Simulation summary

r2SCAN+rVV10 run on bare θ-TaN(0001), ending in Ta, Cl atom (in Cl2Mo; bonded to Mo) of reacted MoCl5 (split into Cl2Mo (on Ta) and 3 × Cl (on Ta)), coverage 1.12 per nm² (remark: the surface is metastable, as it has a lower form; other products may be lower) finished: d(Cl–Mo) = 2.31 angstrom, vertical position with respect to the top non-H surface atom prior to adsorption = 4.0 angstrom